Simulation summary

RPBE-D3//r2SCAN+rVV10 predicts that CF adsorbed on α-cristobalite SiO₂(101) with 2.4 –OSi(CH3)3 and 2.4 –OH per nm² (molecular adsorption, coverage 0.61 nm⁻²) (remark: not checked against measurements; distant slab atoms move, so it may depend on the cell's size; one of several forms of this termination; at best metastable, as a reacted form is lower in r2SCAN+rVV10) has a binding energy to the surface (negative if bound) of -0.23 eV.
r2SCAN ΔSCF gives the lithium-lanthanum pair (Liᵢ–La(Hf)) in monoclinic hafnium oxide (charge 0, atom: Hf with 7 O at 2.00 to 2.40 Å and 1 Li at 2.50 Å, 2.5 Å from the defect) (remark: such values missed their lab check, which had only other elements; the frozen core may make Hf's shifts 10 to 20% too large) a ΔBE(Hf 4f) vs. defect-free bulk of -0.10 eV, an initial-state Hf 4f binding-energy shift with respect to the pristine crystal of -0.09 eV and a ΔEB(Hf 4f) due to final-state effects (vs. the pristine host) of -0.01 eV.